DFT results

## LiV₅Cu₆O₁₂ in C2, no. 5
PBE+U results
lattice parameter a: 5.952 Å
lattice constant b: 8.753 Å
c: 9.750 Å
angle between the a and c axes of the conventional cell: 91.80 degrees

## NiRu in R-3m, no. 166, (0001) in-plane biaxial strain of +3.6%
DFT (PBEsol) results
lattice parameter a: 2.699 Å
c: 24.19 Å
density ρ: 10.43 g/cc
average nearest-neighbor distance: 2.514 Å
distance from ruthenium to the closest atom in its first coordination shell: 2.568 Å
longest Ru–X distance (X = first-shell neighbor): 2.699 Å